DFT results

PBE gives NiZrP₂ (nickel zirconium phosphide) [No. 129] a unit cell dimension a of 3.613 Å, a unit cell dimension c of 8.951 Å, a ρ of 6.023 g/cc and an average nearest-neighbor distance ⟨dNN⟩ of 2.464 Å.
PBE gives Cu₂NF [No. 115] a unit cell dimension a of 2.941 Å, a unit cell dimension c of 5.603 Å, a ρ of 5.486 g/cc, an average nearest-neighbor distance ⟨dNN⟩ of 1.961 Å, a minimum first-shell coordination distance d_min of N of 1.885 Å and a longest N bond length in the first coordination shell of 1.885 Å.
PBEsol gives TaNb₃S₈ (tantalum niobium sulfide) [No. 10] (-0.75% biaxial strain in the (001) plane) a unit cell dimension a of 6.165 Å, a lattice parameter b of 3.268 Å, a unit cell dimension c of 11.17 Å, a ρ of 5.283 g/cc, an average nearest-neighbor distance ⟨dNN⟩ of 2.416 Å and a minimum first-shell coordination distance d_min of Nb of 2.416 Å.
PBE gives TaCoAs (tantalum cobalt arsenide) [No. 62] a unit cell dimension a of 6.280 Å, a lattice parameter b of 3.746 Å and a unit cell dimension c of 7.164 Å.
PBEsol gives Ti₂CSn MAX phase a unit cell dimension a of 3.140 Å, a unit cell dimension c of 13.63 Å, a ρ of 6.463 g/cc, an average nearest-neighbor distance ⟨dNN⟩ of 2.325 Å, a minimum first-shell coordination distance d_min of Ti of 2.123 Å and a longest Ti bond length in the first coordination shell of 2.123 Å. In the lab, Ti2CSn (P63/mmc) shows a = 3.163, c = 13.679 Å (211 MAX phase) and a density of 6.36 g/cm³.
r2SCAN gives TaNbW2As8 [Cm] a unit cell dimension a of 13.59 Å, a lattice parameter b of 3.388 Å, a unit cell dimension c of 9.228 Å, a ρ of 9.768 g/cc, an average nearest-neighbor distance ⟨dNN⟩ of 2.579 Å and a conventional unit-cell parameter β of 96.71 °.
PBE predicts that TiWO₅ (titanium tungsten oxide) [No. 31] (+1% uniaxial strain along [010]) has a unit cell dimension a of 3.798 Å, a lattice parameter b of 3.979 Å, a unit cell dimension c of 12.62 Å, a ρ of 5.426 g/cc, an average nearest-neighbor distance ⟨dNN⟩ of 1.803 Å and a minimum first-shell coordination distance d_min of O of 1.682 Å.
PBEsol predicts that MgSc [R-3m] has a unit cell dimension a of 3.225 Å, a unit cell dimension c of 15.53 Å, a ρ of 2.467 g/cc, an average nearest-neighbor distance ⟨dNN⟩ of 3.188 Å and a shortest distance between scandium and a neighbouring atom of 3.188 Å.
PBEsol predicts that GeSi₃ [No. 156] (at 1 GPa) has a unit cell dimension a of 3.857 Å, a unit cell dimension c of 6.370 Å, a ρ of 3.174 g/cc, an average nearest-neighbor distance ⟨dNN⟩ of 2.362 Å, a minimum first-shell coordination distance d_min of Si of 2.356 Å and a longest Si bond length in the first coordination shell of 2.408 Å.
PBEsol gives BaNiSTe [Pmm2] (at 1 GPa) a unit cell dimension a of 4.481 Å, a lattice parameter b of 4.669 Å, a unit cell dimension c of 9.258 Å, a ρ of 6.098 g/cc, an average nearest-neighbor distance ⟨dNN⟩ of 2.596 Å and a minimum first-shell coordination distance d_min of Te of 2.459 Å.
PBE predicts that Ta3VS10 [Pmm2] (at 3 GPa) has a unit cell dimension a of 4.572 Å, a lattice parameter b of 8.725 Å, a unit cell dimension c of 7.496 Å, a ρ of 5.077 g/cc, an average nearest-neighbor distance ⟨dNN⟩ of 2.301 Å and a minimum first-shell coordination distance d_min of Ta of 2.246 Å.
r2SCAN predicts that W3MoGeSi7 [Pm] (-1% biaxial strain in the (010) plane) has a unit cell dimension a of 4.493 Å, a lattice parameter b of 4.579 Å, a unit cell dimension c of 7.810 Å, a ρ of 9.473 g/cc, an average nearest-neighbor distance ⟨dNN⟩ of 2.564 Å and a minimum first-shell coordination distance d_min of Ge of 2.594 Å.
LDA gives MgZnO₂ (magnesium zinc oxide) [No. 156] (-2% biaxial strain in the (0001) plane) a unit cell dimension a of 3.163 Å, a unit cell dimension c of 15.60 Å, a ρ of 4.487 g/cc, an average nearest-neighbor distance ⟨dNN⟩ of 1.938 Å, a minimum first-shell coordination distance d_min of Zn of 1.941 Å and a longest Zn bond length in the first coordination shell of 1.952 Å.
r2SCAN gives intermetallic Cu₂PdSn [No. 11] (+0.5% biaxial strain in the (001) plane) a unit cell dimension a of 4.823 Å, a lattice parameter b of 4.473 Å, a unit cell dimension c of 5.502 Å, a ρ of 9.857 g/cc, an average nearest-neighbor distance ⟨dNN⟩ of 2.621 Å and a minimum first-shell coordination distance d_min of Pd of 2.714 Å.
PBE gives Pb₆S₃SeTe₂ [No. 12] (-0.8% uniaxial strain along [100]) a unit cell dimension a of 14.49 Å, a lattice parameter b of 4.416 Å, a unit cell dimension c of 12.46 Å, a ρ of 7.688 g/cc, an average nearest-neighbor distance ⟨dNN⟩ of 3.049 Å and a minimum first-shell coordination distance d_min of Te of 3.218 Å.
PBE predicts that YAlO₃ (yttrium aluminum oxide) [No. 62] has a unit cell dimension a of 5.383 Å, a lattice parameter b of 7.439 Å, a unit cell dimension c of 5.213 Å, a ρ of 5.215 g/cc, an average nearest-neighbor distance ⟨dNN⟩ of 1.989 Å and a shortest distance between aluminum and a neighbouring atom of 1.920 Å. Experiment gives YAlO3 (Pnma) a = 3.68 Å (perovskite, cubic or pseudocubic cell, on the paper's own axes) and a density of 5.35 g/cm³ (orthorhombic, single crystal, undoped).